Relaxed structures from a DFT study of the recoil ejection of Cl from the surface of amorphous HfO2 with 6.7 OH per nm², then modified (OH replaced by Cl: 1.7 per nm²)

They can include metastable forms, forms that only their symmetry keeps from distorting, and reference structures, such as a clean host or a free molecule. Many lattices were held, and may come from another functional. Learned potentials proposed many of the starting structures, and made any amorphous part.

A slab (2 Cl, 12 H, 28 Hf and 61 O atoms), relaxed in r2SCAN with the first 49 atoms held:
103
Lattice="11.0452 0 0 -0.3012 10.8186 0 0 0 27.5" pbc="T T F"
H 3.936 6.808 2
O 4.147 7.473 2.655
H 0.503 1.544 3.021
H 2.618 3.776 3.006
O 1.034 0.885 3.479
O 1.971 3.436 3.627
H 6.892 8.544 3.691
O 1.544 9.102 3.869
O 9.528 8.735 4.066
Hf 3.057 7.979 4.209
H 4.377 10.627 4.22
O 2.018 6.307 4.3
O 4.565 9.685 4.311
O 6.901 8.257 4.61
Hf -0.088 9.996 4.558
O 10.165 4.413 4.75
Hf 2.333 1.742 4.914
O 4.261 1.958 4.916
Hf 1.026 4.792 4.981
H 6.879 6.044 4.958
O 9.872 0.572 5.287
O 6.962 5.309 5.578
O 7.571 2.533 5.751
Hf 8.725 8.243 5.782
O 1.72 0.124 5.932
Hf 5.617 9.168 6.042
O 1.548 3.061 6.13
Hf 8.717 4.309 6.109
O 3.958 7.954 6.117
Hf 5.618 2.347 6.356
O 9.403 6.454 6.389
O 10.53 9.066 6.431
O 5.564 0.263 6.567
Hf 8.797 1.012 6.78
O 7.66 9.826 6.836
O 0.983 5.385 6.872
O 5.046 4.194 6.951
O 6.887 7.56 6.973
O 9.74 2.813 7.215
Hf 6.206 5.764 7.69
O 1.466 8.172 7.661
Hf 0.733 10.249 7.7
Hf -0.152 6.857 7.828
Hf 0.517 3.438 7.92
O 7.726 4.499 7.956
O 4.279 2.079 8.061
O 6.846 1.814 8.203
Hf 3.387 7.977 8.179
O 5.192 9.052 8.168
O 10.012 0.17 8.211
O 4.164 6.157 8.337
O 0.999 1.493 8.362
O 10.325 5.059 8.643
O 2.766 10.191 8.564
Hf 5.254 0.355 8.674
Hf 4.064 3.964 8.823
O 9.37 8.084 8.798
Hf 7.325 8.719 8.787
O 2.068 4.054 9.153
O 6.735 6.865 9.401
Hf 7.441 3.196 9.559
O 5.821 4.402 9.589
O 6.706 10.448 9.63
O 0.424 9.848 9.735
Hf 10.745 1.038 9.965
O 0.41 6.876 9.986
O 8.84 1.769 10.134
O -0.022 3.122 10.214
O 2.951 8.141 10.252
O 4.38 0.217 10.536
O 3.86 2.79 10.581
Hf 10.329 5.11 10.628
Hf 2.277 10.142 10.605
Hf 10.012 8.534 10.707
O 8.342 4.677 10.774
O 6.455 1.97 10.92
O 7.882 8.535 10.909
O 1.571 1.183 11.046
Hf 1.939 3.249 11.055
O 3.404 5.272 11.165
Hf 7.467 6.499 11.208
O 9.51 10.459 11.25
Hf 7.885 0.42 11.317
Hf 2.044 6.702 11.359
O 9.494 6.756 11.647
O 0.915 4.957 11.809
Hf 4.788 1.666 11.954
O 0.901 8.58 11.973
O 6.081 6.123 12.512
O 6.234 0.134 12.596
O 3.095 3.091 12.902
Hf 4.477 5.074 12.913
H 0.895 8.898 12.887
H 5.595 10.153 13.016
O 5.614 3.303 13.075
H 6.589 3.268 13.109
O 3.041 6.772 13.144
Cl 8.693 1.875 13.233
Cl 2.987 10.631 13.199
H 2.734 2.913 13.782
H 2.944 7.063 14.057
O 4.143 5.178 14.856
H 4.669 4.723 15.522
